Task: estimate the DFT (r2SCAN) result for boron replacing oxygen (B<sub>O</sub>) in wurtzite beryllium monoxide (space group P6<sub>3</sub>mc) (charge state -3).
Answer: on-site force constant of B (softest direction) 27.6 eV/Å², on-site force constant of B (intermediate direction) 34.9 eV/Å² and on-site force constant of B (stiffest direction) 35.3 eV/Å²